{"formula": "BaGeP", "sg": "#187", "xc": "hybrid DFT (HSE06)", "enthalpy of formation [eV per atom]": -0.59}
{"formula": "CaAl2B2O7", "sg": "#155", "xc": "DFT (PBEsol)", "enthalpy of formation [eV per atom]": -2.87}
{"formula": "ZrNiCdAl", "sg": "#187", "xc": "BLYP", "remark": "doubtful: it includes the strain energy of another functional's geometry", "enthalpy of formation [eV per atom]": -0.21}
{"formula": "BaCuGaSi2", "sg": "#119", "xc": "hybrid DFT (HSE06)", "enthalpy of formation [eV per atom]": -0.31}
{"formula": "Mg2B2C", "sg": "#12", "xc": "RPA@r²SCAN", "remark": "doubtful: it includes the strain energy of another functional's geometry", "enthalpy of formation [eV per atom]": 0.29}
{"formula": "Ca4ZnCdAs4", "sg": "#8", "xc": "DFT (r2SCAN)", "enthalpy of formation [eV per atom]": -1.13}
{"formula": "BaRh6Si4", "sg": "#187", "xc": "PET-MAD-S 1.6 (machine-learned potential)", "enthalpy of formation [eV per atom]": -0.83}
{"formula": "Co3RhAs4", "sg": "#6", "xc": "PET-OMat-S (machine-learned potential)", "enthalpy of formation [eV per atom]": -0.32}